A C atom (in C4H10Al; bonded to 2 H, C and Al; one of 2 alike) of reacted AlEt3 (split into C4H10Al (on O) and C2H5 (on Si)) on non-crystalline SiO2 carrying 4.1 OH per nm² of surface (adsorbate coverage of 0.69 per nm²) was studied in PBEsol ΔSCF on r²SCAN+rVV10 geometries (remark: not checked against measurements; one small patch, and a learned potential made the glass; the surface is metastable, as it has a lower form; other products may be lower), where its ΔBE(C 1s) vs. C bonded to 2 H, C and Al in AlEt3(g) equals -0.12 eV. Within RPBE ΔSCF on r²SCAN+rVV10 geometries, a C atom (in C6H18N3Ti; bonded to 3 H and N; C-N 1.46 Å; one of 5 alike) of the adsorbed product of the step Ti(NMe2)4 → Ti(NMe2)3* + NMe2* on bare Ru(0001) (coverage 0.99 per nm²) (remark: not checked against measurements; the product may have lower forms) is found to have a Fermi-referenced C 1s BE plus the adsorbate-free surface's work function, minus the 1s BE of carbon bonded to 3 H and N in gas-phase TDMAT of -0.57 eV.